Task: estimate the vdW-DF2 result for Cu2 Sb1 Sn1 in P-6m2 (remark: without LO-TO splitting).
Answer: highest-frequency Γ mode without LO–TO splitting 164 cm^-1

Task: estimate the PET-OMat-S (machine-learned potential) result for In4 Mg1 Mn1 Se8 in R3m (remark: not the ground state; without LO-TO splitting).
Answer: highest-frequency Γ mode without LO–TO splitting 253 cm^-1

Q: What does PET-MAD-S 1.6 (machine-learned potential) give for Cs2 S4 Sr1 Zn2 in C2/m (remark: without LO-TO splitting)?
A: The highest-frequency Γ mode without LO–TO splitting is 312 cm^-1.

Task: estimate the r²SCAN result for Ni2 O6 Sc1 Ta1 in R3 (remark: without LO-TO splitting).
Answer: highest-frequency Γ mode without LO–TO splitting 769 cm^-1